B1 S1 (space group Fmm2, orthorhombic), lattice fixed to that of BSe by HSE06+BSE => binding energy of the lowest direct exciton 0.470 eV, energy of the lowest bright exciton 3.135 eV, refractive index at 589 nm with excitons 2.588